Calculated properties

1. CoIn2 in I4/mcm: HSE06 (remark: doubtful) calculated band gap 0.0 eV
2. PbSi5 in P21/m: PBEsol calculated band gap 0.0 eV
3. strontium calcium vanadium oxide SrCaVO₃ in P2/c, superlattice with 2/2 periodicity: r2SCAN+D3(BJ) (remark: not the ground state) calculated band gap 0.7 eV
4. HfNiAuSi2 in I-4m2: WC calculated band gap 0.0 eV
5. fluorite-type PtIn₂: HSE12s calculated band gap 0.0 eV
6. PtAuNiGa intermetallic in P4/mmm, superlattice with 2/2 periodicity: PBEsol+SOC calculated band gap 0.0 eV
7. Pd₂Pt₂CoNi intermetallic in P4mm, superlattice with 1/1 periodicity: r²SCAN calculated band gap 0.0 eV
8. lutetium scandium selenide LuScSe₄ in P4mm, superlattice with 1/1 periodicity: HSE06 calculated band gap 0.0 eV
9. tungsten boride W₂B₃ in Cmcm: BLYP calculated band gap 0.0 eV
10. ordered Ta₀.₂₅Nb₀.₇₅Ni in I4mm: LDA calculated band gap 0.0 eV
11. Ti₄CrWGa₄ intermetallic in P4/m: LDA calculated band gap 0.0 eV
12. LaCuAuGa₂ intermetallic in I-4m2: WC calculated band gap 0.0 eV